rev-vdW-DF2 predicts that CCHCHC adsorbed on Ru(0001) already carrying 9.8 O adatoms per square nanometre (1.02 nm² cell) has a sum of net atomic Bader charges over the adsorbate of -0.57 e, a change in surface work function after adsorption of -0.69 eV and a maximum harmonic vibrational wavenumber of the adsorbate of 3092 cm⁻¹. r2SCAN+rVV10 gives AlMe3 on H-terminated Si(100)-(2×1) with one H per dimer atom (coverage 0.85 per nm², intact) an adsorbate charge state from Bader charge analysis (net charge, electron gain negative) of 0.00 e and an adsorption-induced vacuum level shift of 0.24 eV. rev-vdW-DF2 predicts that SiIOC(CH3)(CHC(CH3)(O)) adsorbed on Ru/Si-terminated CsCl-type RuSi(110) has a sum of net atomic Bader charges over the adsorbate of -0.01 e, a ΔΦ (after minus before adsorption) at one adsorbate per 0.97 nm² of -0.70 eV and a maximum harmonic vibrational wavenumber of the adsorbate of 3062 cm⁻¹. rev-vdW-DF2 gives IrO adsorbed on Ir(111) already carrying 7.8 O adatoms per square nanometre (1.03 nm² cell) a sum of net atomic Bader charges over the adsorbate of 0.03 e, a change in surface work function after adsorption of 0.37 eV and a maximum harmonic vibrational wavenumber of the adsorbate of 934 cm⁻¹. r2SCAN+rVV10 gives PhSH adsorbed on β-Si3N4(0001) with 6.0 NH2 and 6.0 NH per nm² (coverage 0.67 per nm², intact) an adsorbate charge state from Bader charge analysis (net charge, electron gain negative) of -0.02 e and an adsorption-induced vacuum level shift of 0.29 eV. rev-vdW-DF2 predicts that CF3C(O)2CHC(O)CF(O)O* on Cu(111) has a sum of net atomic Bader charges over the adsorbate of -2.80 e, a ΔΦ (after minus before adsorption) at one adsorbate per 1.41 nm² of 0.99 eV and a maximum harmonic vibrational wavenumber of the adsorbate of 3060 cm⁻¹. rev-vdW-DF2 gives Ti(CH3)2Cp adsorbed on Si-terminated C49-TiSi2(021) (axes a < c < b) a sum of net atomic Bader charges over the adsorbate of -0.08 e, a ΔΦ (after minus before adsorption) at one adsorbate per 1.36 nm² of -0.70 eV and a maximum harmonic vibrational wavenumber of the adsorbate of 3155 cm⁻¹. rev-vdW-DF2 gives atomic Si adsorbed on Si-terminated tetragonal MoSi2(112) precovered with 7.3 Si per nm² (1.24 nm² cell) (remark: the surface itself rearranges; the layer rearranges into a lower form than its reference; the search may have missed a lower arrangement of the layer) a sum of net atomic Bader charges over the adsorbate of 0.09 e, a change in surface work function after adsorption of -0.15 eV and a maximum harmonic vibrational wavenumber of the adsorbate of 264 cm⁻¹. r2SCAN+rVV10 predicts that Sb(NMe2)3 adsorbed on hydroxylated α-Al2O3(0001), with 15.3 bridging OH per nm² (coverage 0.73 per nm², intact) has an adsorbate charge state from Bader charge analysis (net charge, electron gain negative) of 0.05 e and an adsorption-induced vacuum level shift of -0.10 eV. r2SCAN+rVV10 gives Hf(NMe2)4 adsorbed on hydroxylated monoclinic HfO2(-111), with 2.3 terminal OH and 2.3 bridging OH per nm² (coverage 0.76 per nm², intact) (remark: at best metastable, as a reacted form is lower in r2SCAN+rVV10) an adsorbate charge state from Bader charge analysis (net charge, electron gain negative) of 0.11 e and an adsorption-induced vacuum level shift of -0.63 eV. r2SCAN+rVV10 gives Hf(NMe2)4 adsorbed on bare NiSi(010), in the setting Pnma, whose b is the shortest axis (coverage 0.44 per nm², intact) (remark: partly dissociated, with a bond stretched by over 18%; the thin slab distorts; the surface is metastable, as it has a lower form) an adsorbate charge state from Bader charge analysis (net charge, electron gain negative) of -0.34 e and a Φ(with adsorbate) − Φ(without adsorbate) of -0.96 eV. rev-vdW-DF2 predicts that SiClN(C(CH3)(NCH3))(CH3) adsorbed on Si-terminated IrSi(011) (axes b < a < c) has a sum of net atomic Bader charges over the adsorbate of 0.51 e, a ΔΦ (after minus before adsorption) at one adsorbate per 1.57 nm² of -1.05 eV and a maximum harmonic vibrational wavenumber of the adsorbate of 3085 cm⁻¹. rev-vdW-DF2 predicts that Mo((CH3)3CN)(N(CH3)2) adsorbed on Mo(110) has a sum of net atomic Bader charges over the adsorbate of -0.98 e, a ΔΦ (after minus before adsorption) at one adsorbate per 1.12 nm² of -1.34 eV and a maximum harmonic vibrational wavenumber of the adsorbate of 2996 cm⁻¹. r2SCAN+rVV10 gives benzaldehyde adsorbed on hydroxylated anatase TiO2(001), with 4.7 terminal OH per nm² (coverage 0.78 per nm², intact) (remark: the real surface's reconstruction is left out) an adsorbate charge state from Bader charge analysis (net charge, electron gain negative) of 0.05 e and an adsorption-induced vacuum level shift of -0.27 eV. r2SCAN+rVV10 predicts that WF6/a-SiO2 (2.1 OSiMe3 nm⁻², 2.1 OH nm⁻²) (coverage 0.69 per nm², intact) (remark: distant slab atoms move, so it may depend on the cell's size; one small patch, and a learned potential made the glass; the surface is metastable, as it has a lower form) has an adsorbate charge state from Bader charge analysis (net charge, electron gain negative) of -0.19 e and an adsorption-induced vacuum level shift of -0.10 eV. rev-vdW-DF2 predicts that RhCl(CO) adsorbed on Rh(111) precovered with 3.0 Cl per nm² (1.01 nm² cell) has a sum of net atomic Bader charges over the adsorbate of -0.41 e, a change in surface work function after adsorption of 0.17 eV and a maximum harmonic vibrational wavenumber of the adsorbate of 1813 cm⁻¹.